With HISS, we obtain for tetragonal ordered Ta0.5Nb2.5Ir (space group P-4m2) a density of states within about 0.4 eV of the Fermi level of 0.425 states/eV per atom.
Calculations on orthorhombic ZnTi3N (space group Cmcm) with HSE yield a density of states within about 0.4 eV of the Fermi level of 0.463 states/eV per atom.
Calculations on Hf substituting for Zr (site 5 of 7) in Zr7TaC4N4 (space group Pm) (14.3% Hf) with r²SCAN+SOC yield a density of states within about 0.4 eV of the Fermi level of 0.288 states/eV per atom.
Calculations on orthorhombic PdPtRuTa (space group Pmmm) with r²SCAN+SOC yield a density of states within about 0.4 eV of the Fermi level of 0.564 states/eV per atom.
With GGA-PBEsol, we obtain for Fe10GaSn5 (space group Immm) a density of states within about 0.4 eV of the Fermi level of 1.012 states/eV per atom, a spin polarisation near the Fermi level of -50.67 % and a largest spin moment on one atom of 2.577 μB.
Calculations on a neutral rhodium vacancy (5-fold site) in tetragonal Rh2LaP2 (space group P4/nmm) (40-atom simulation cell) with AM05 yield a density of states within about 0.4 eV of the Fermi level of 0.569 states/eV per atom.
Calculations on tetragonal Al8V4Sc (space group I4/mmm) with r²SCAN yield a density of states within about 0.4 eV of the Fermi level of 0.604 states/eV per atom.
With rSCAN, we obtain for neutral interstitial silicon in cubic PtIrSi (space group F-43m) (48-atom simulation cell) a density of states within about 0.4 eV of the Fermi level of 0.230 states/eV per atom.
Calculations on a neutral hydrogen interstitial in orthorhombic Ni2Co2Hf3Si5 (space group Pmm2) (24-atom simulation cell) with r²SCAN yield a density of states within about 0.4 eV of the Fermi level of 0.442 states/eV per atom.
Calculations on manganese replacing nickel (site 2 of 4) in monoclinic Ni7Sc3P4 (space group C2/m) (1 in every 14 substituted) with r²SCAN+rVV10 yield a density of states within about 0.4 eV of the Fermi level of 0.523 states/eV per atom, a spin polarisation near the Fermi level of 4.54 %, a net spin moment of the cell of 4.237 μB and a largest spin moment on one atom of 3.340 μB.
Calculations on Ga substituting for Au in Au2Cu (space group I4/mmm) (1 in 18) with PBEsol+D3(BJ)-ATM yield a density of states within about 0.4 eV of the Fermi level of 0.293 states/eV per atom.
With r²SCAN+rVV10, we obtain for a neutral copper vacancy (site 3 of 3) in orthorhombic AlCu3Ni4 (space group Pmm2) (32-atom simulation cell) a density of states within about 0.4 eV of the Fermi level of 0.771 states/eV per atom.
With HSEsol+SOC, we obtain for antimony replacing niobium (next to 3 C and 3 N) in trigonal MoNb2CN2 (space group P3m1) (1 in every 8 substituted) a density of states within about 0.4 eV of the Fermi level of 0.084 states/eV per atom.
Calculations on tetragonal Ni3PtFe3 (space group I4mm) with GGA-PBEsol yield a density of states within about 0.4 eV of the Fermi level of 1.149 states/eV per atom, a spin polarisation near the Fermi level of -36.15 % and a largest spin moment on one atom of 2.697 μB.
With HSE, we obtain for a neutral scandium vacancy (site 2 of 2) in rhombohedral Sc6Mg3O (space group R-3m) (40-atom simulation cell) a density of states within about 0.4 eV of the Fermi level of 0.817 states/eV per atom.
With HSE, we obtain for Mg substituting for Ca in Ca2PtAl3 (space group R-3m) (12.5% Mg) a density of states within about 0.4 eV of the Fermi level of 0.345 states/eV per atom.
With r²SCAN, we obtain for a neutral copper vacancy in rhombohedral Cu2NiIrSc4 (space group R-3m) (32-atom simulation cell) a density of states within about 0.4 eV of the Fermi level of 0.649 states/eV per atom.
Calculations on cadmium replacing indium (10-fold site) in hexagonal In9Rh2Ba (space group P6/mmm) (1 in every 18 substituted) with HSE yield a density of states within about 0.4 eV of the Fermi level of 0.204 states/eV per atom.
With rMS-RPBEl, we obtain for HfZr3N2 (space group P-3m1) a density of states within about 0.4 eV of the Fermi level of 0.714 states/eV per atom.
Calculations on neutral phosphorus on the calcium site in tetragonal Rh4CaP3 (space group P4/mmm) (32-atom simulation cell) with optB88-vdW yield a density of states within about 0.4 eV of the Fermi level of 0.394 states/eV per atom.
Calculations on L12 Ir3Ti (space group Pm-3m) with LDA yield a density of states within about 0.4 eV of the Fermi level of 0.722 states/eV per atom.
With GGA-PBEsol, we obtain for orthorhombic Zr4N3O (space group Cmmm) a density of states within about 0.4 eV of the Fermi level of 0.345 states/eV per atom, a shear modulus (Hill average) of 134.8 GPa, a Young's modulus (Hill average) of 342.3 GPa, a highest zone-centre vibration of the computed cell of 609.2 cm⁻¹, a Poisson's ratio (Hill average) of 0.270 and a longitudinal speed of sound in a polycrystal of 7.585 km/s.
Calculations on orthorhombic Ga2Al2ZnPd3Sr2 (space group I212121) with BEEF-vdW yield a density of states within about 0.4 eV of the Fermi level of 0.531 states/eV per atom.
Calculations on triclinic ZrHf2Sc8 (space group P-1) with optB88-vdW yield a density of states within about 0.4 eV of the Fermi level of 1.603 states/eV per atom.